Calculated properties

According to r²SCAN, trigonal sodium aluminum molybdate [P3̄m1] has an electron mass (in the ab plane) of 3.6 m_e and an electron mass (along c) of 6.7 m_e.
At the r²SCAN level, cubic barium hexafluorohafnate [Fm3̄m] shows a nearest neighbours (Hf–F) of 2.00 Å and a nearest neighbours (Ba–F) of 2.60 Å.
At the r2SCAN+rVV10 shifted to the HSE06 gap level, C18H4Cl4N4S4 [P-1] shows a refractive index at long wavelengths of 2.31, an electronic permittivity of 5.32, a birefringence at long wavelengths of 1.393, a birefringence at 589 nm of 3.684, an onset of direct absorption at 1 per μm of 1.97 eV and a computed onset above band gap of 0.14 eV.
According to r²SCAN, Rh2HfIn [I4/mmm] has a permittivity at 633 nm (ε1) of 6.0 and a permittivity at 633 nm (ε2) of 19.
According to r²SCAN, tetragonal ScHf₂AlC [P4/mmm] has an electrons per atom (filled shells, C 2p) of 3.4 and a band centre from the Fermi level (filled shells, C 2p) of -3.61 eV.
According to r²SCAN, tetragonal Hf₂FeCo [P4/mmm] has a resistivity times mean free path along worst axis of 13.9 ×10⁻¹⁶ Ω m² and a spin polarisation of current of 60 %.
At the r²SCAN level, orthorhombic Ag₆Zn₅Ga [Cmmm] shows an elastic constant (C11) of 166 GPa, an elastic constant (C12) of 48.1 GPa, an elastic constant (C13) of 102 GPa, an elastic constant (C22) of 165 GPa, an elastic constant (C23) of 103 GPa and an elastic constant (C33) of 108 GPa.
At the r²SCAN level, orthorhombic TiNb₁₂In₃ [Pmmm] shows a nearest neighbours (Nb–Nb) of 2.54 Å, a nearest neighbours (Ti–Nb) of 2.90 Å and a nearest neighbours (Nb–In) of 2.95 Å.
At the r2SCAN+rVV10 level, triclinic SrP₁₅ [P1̄] shows a shear modulus of 18.4 GPa, a Young's modulus of 46.1 GPa, a Poisson ratio of 0.25, a density of 2.71 g/cm³, a hydrostatic bulk modulus of 24.0 GPa and a universal anisotropy index of 6.3.
At the r2SCAN shifted to the HSE06 gap level, monoclinic Ba₃P₃N₇ [P2/c] shows an onset of direct absorption at 1 per μm of 4.10 eV, a computed onset above band gap of 0.18 eV, an onset of direct absorption at 10 per μm of 4.90 eV, a direct absorption at 589 nm of 0.00 per μm and an efficiency of an ideal solar cell 0.5 μm thick by direct absorption of 0.0 %.
According to r²SCAN, tetragonal Y₆RhZn [I4/mmm] has a nearest neighbours (Y–Rh) of 3.01 Å, a nearest neighbours (Y–Zn) of 3.01 Å and a nearest neighbours (Y–Y) of 3.36 Å.
At the r²SCAN level, KScS2 [R-3m] shows a field gradient Vzz (K) of -2.71 ×10²¹ V/m², a field gradient's asymmetry (K) of 0.00, a quadrupole coupling size (K) of 3.94 MHz, a highest NQR line (K) of 1.97 MHz, a field gradient Vzz (Sc) of 0.56 ×10²¹ V/m² and a field gradient's asymmetry (Sc) of 0.00.